First-principles data

* HfO2(-111) (monoclinic, hydroxylated, 2.3 terminal OH + 2.3 bridging OH + 2.3 H2O per nm²), surface Hf atom (bonded to 6 O, and to F of the adsorbate; 2.7 Å below the adsorbate-free surface's top heavy atom; one of 2 alike) beside reacted hexafluorobutadiene (split into F (on Hf) and C4F5 (on O)), coverage = 0.76/nm2: r2SCAN ΔSCF on r2SCAN+rVV10 geometries (remark: its lab check passed, but had no case like this; other products may be lower; less sure for a transition metal in a compound) Hf 4f7/2 binding energy shift relative to the substrate peak 0.11 eV, initial-state contribution to the Hf 4f7/2 core-level shift relative to the substrate peak -0.01 eV, final-state term of ΔEB(Hf 4f7/2) relative to the substrate peak 0.12 eV